gaseous Sb(SiMe3)Cl2, name: dichloro(trimethylsilyl)antimony
functional: ωB97M-V//ωB97X-D3(BJ)
Sb 5p character of the added electron's orbital in the geometry-optimised anion: 81 %
Cl 3p character of the added electron's orbital in the geometry-optimised anion: 14 %
RMS orbital radius of the additional electron in the relaxed negative ion: 2.0 Å